DFT results

Task: estimate the RPBE on r2SCAN geometries result for Pt in solid solution in MoP [P-6m2] (rich limits set by the pure elements or spontaneous vacancies, ignoring other compounds) (remark: the same calculation in r2SCAN missed its lab check).
Answer: Mo-rich equilibrium activation enthalpy of diffusion via V_P, with its most stable site as the zero of energy 2.99 eV and P-rich equilibrium activation enthalpy of diffusion via V_P, with its most stable site as the zero of energy 6.32 eV